According to r²SCAN + spin-orbit coupling, Ag6O8SeSi (I4_1/amd, tetragonal) (remark: The undoped crystal's own electrons and holes change the coefficient by 10 μV/K or more up to 10²⁰ per cm³ at 300 K, up to 10²⁰ at 600 K and up to 10²¹ at 900 K, and the second set's often at heavier doping and lower temperature too. Those values, of which some even have their sign reversed, hang on the gap, and on giving electrons and holes the same relaxation time. r2SCAN can close a real gap. HSE06 gives these bands a gap of 0.81 eV) has an undoped conductivity σ divided by scattering time τ at 300 K of 1.0 ×10¹⁸ per Ω m s, an undoped conductivity σ divided by scattering time τ at 600 K of 2.8 ×10¹⁸ per Ω m s and an undoped conductivity σ divided by scattering time τ at 900 K of 5.1 ×10¹⁸ per Ω m s.

At the r²SCAN + spin-orbit coupling level, AgLa2OP2 (C2/m, monoclinic) (remark: The undoped crystal's own electrons and holes change the coefficient by 10 μV/K or more up to 10¹⁹ per cm³ at 600 K and up to 10²⁰ at 900 K, and the second set's often at heavier doping and lower temperature too. Those values hang on the gap, and on giving electrons and holes the same relaxation time. r2SCAN usually makes a gap too narrow. HSE06 gives these bands a gap of 0.57 eV) shows a smallest eigenvalue of the σ/τ tensor at zero doping and 300 K of 0.00085 ×10¹⁸ per Ω m s, a smallest eigenvalue of the σ/τ tensor at zero doping and 600 K of 0.052 ×10¹⁸ per Ω m s and a smallest eigenvalue of the σ/τ tensor at zero doping and 900 K of 0.24 ×10¹⁸ per Ω m s.